| formula | symmetry | theory | remark | result | experimental value |
|---|---|---|---|---|---|
| Cu2Fe4K4O9 | C2, No. 5 | r2SCAN | - | magnetic moment 0.00 μB/atom | - |
| CoGeMn | F-43m, No. 216 | r2SCAN | - | density 7.28 g cm⁻³; energy above the convex hull of competing phases 178 meV atom⁻¹; E_coh per atom 4.01 eV atom⁻¹; electronic DOS g(E_F) 0.49 per eV per atom | - |
| zinc-blende AlP | F-43m | r2SCAN | - | computed E_g (direct) 3.91 eV | smallest direct gap 3.62 eV (zincblende, 300 K, excitonic gap, photoluminescence) |
| BeCN2 | Cmc21 | r2SCAN | - | V/N 9.4 A^3/atom | - |
| Ni3O6Sr | C2/m, No. 12 | r2SCAN | - | V/N 12.0 A^3/atom | - |
| FeCoRuGe | F-43m | r2SCAN | - | density 9.57 g cm⁻³; energy above the convex hull of competing phases 47 meV atom⁻¹; E_coh per atom 5.09 eV atom⁻¹; electronic DOS g(E_F) 0.22 per eV per atom | - |
| Br6CdRb2Tc | Fm-3m, No. 225 | r2SCAN | - | computed E_g (direct) 0.56 eV | - |
| HSSc | P-6m2, No. 187 | HSEsol | - | computed E_gap 1.56 eV | - |
| LiS2W | P-1, No. 2 | r2SCAN | - | shear modulus 57.8 GPa; elastic modulus (E) 143 GPa | - |
| lithium antimony hexafluoride | R-3, No. 148 | r2SCAN | - | magnetic moment 0.00 μB/atom | - |
| AcBa2NbO6 | P2_1, No. 4 | r2SCAN | - | density 6.80 g cm⁻³; E_coh per atom 6.33 eV atom⁻¹ | - |
| CoI6 | P-42_1c, No. 114 | r²SCAN+U | the magnetic order is undecided | magnetic moment 0.00 μB/atom | - |
| lithium rhenate(VII) | Cmcm, No. 63 | optB86b-vdW | - | magnetic moment 0.00 μB/atom | - |
| B2FeIr5Sc2 | P4/mbm, No. 127 | PBE | - | magnetic moment 0.43 μB/atom | - |
| AlCu5 | P-62m, No. 189 | r2SCAN | - | density 8.06 g cm⁻³; energy above the convex hull of competing phases -4 meV atom⁻¹; E_coh per atom 3.98 eV atom⁻¹; electronic DOS g(E_F) 0.27 per eV per atom | - |
| Cl4RbTl | I4_1/a, No. 88 | PBE | - | V/N 36.1 A^3/atom | - |